First-principles data

Formula, Space group, System, Functional, Remark, Result
L12 LuAl3, -, -, r²SCAN, -, net magnetic moment μ 0.00 μB per atom
TaIrGe, F-43m, "gap: HSE06, wavelength: 365, period: 100, width: 30, height: 150", an index that was given by hand, with an index that was given by hand, ER of the wire-grid polarizer (WGP) at 365 nm 47.1 dB; optical transmission through the wire-grid polarizer (WGP) at 365 nm 60 %; thin-film refractive index (n) at λ = 365 nm 3.91; film k at 365 nm 3.21